Mn$_{2}$Ge (space group P6$_{3}$/mmc, #194), +1.5% shear strain between [0001] and [11-20] | HISS | magnetic moment: 2.96 μ_B/atom
Ta2W4Mo (space group R-3m), +0.8% uniaxial strain along [0001] | GGA-PBEsol (remark: without LO-TO splitting) | top zone-centre optical mode: 238 1/cm
BaSrAsCl (space group R3m, #160) | GGA-PBEsol (remark: doubtful) | static ε$_{r}$: 15.9
GaIn$_{3}$ (space group Pm-3m, #221) | r²SCAN | average volume per atom: 24.3 Å^3/atom
VMoNi10 (space group P-1) | GGA-PBEsol | heat of formation: -0.13 eV atom⁻¹
VSe (space group P6$_{3}$/mmc, #194), -1% uniaxial strain along [0001] | SCAN (remark: not the ground state) | near-Fermi-level density of states (DOS, window half-width ≈ 0.2 eV): 0.060 states/eV per atom | spin polarization around the Fermi energy: 25.99 % | largest atomic spin magnetic moment: 2.646 μ_B
TaRu2Al (space group I-4m2) | GGA-PBEsol | (ρλ)_ab: 13.16 10⁻¹⁶ Ω m² | c-axis resistivity–mean free path product: 11.29 10⁻¹⁶ Ω m²
Ga3Al3As2Sb4 (space group P3m1) | r²SCAN | heat of formation: -0.28 eV atom⁻¹